{"formula": "O vacancy decorated with 2 H atoms near the amorphous ZrO2/amorphous Al2O3 interface", "case": "0.1 Å into the a-Al2O3 from interface 1", "xc": "r2SCAN", "remark": "one site in one model; a metastable level in HSE06; the same calculation in HSE06 missed its lab check", "E_t − E_v (+1/0), a-ZrO2 [eV]": 1.90}
{"formula": "V_O–H complex near the a-ZrO2/a-SiO2 interface", "case": "0.3 Å into the a-ZrO2 from interface 1", "xc": "r2SCAN", "remark": "one site in one model; a metastable level in HSE06; the glass itself may hold the carrier; the same calculation in HSE06 missed its lab check", "E_t − E_v (+1/0), a-ZrO2 [eV]": 3.75}